crystal & symmetry & case & functional & result \\
\hline
LaYNi$_{2}$Ge$_{4}$ (lanthanum yttrium nickel germanide) & C2 & point defect $\mathrm{Sb_{Ge}}$ (site 1 of 4), 1-in-16 replacement & HSE06 hybrid DFT & ΔE$_{sub}$ 0.30 eV \\
CsK$_{2}$YI$_{6}$ (cesium potassium yttrium iodide) & R3 & neutral point defect $\mathrm{Cs_{K}}$ (site 2 of 2), 30 atoms per supercell & HSE06 hybrid DFT & average outward breathing displacement of the defect's nearest neighbours 0.196 Å; largest displacement of a host atom 0.354 Å \\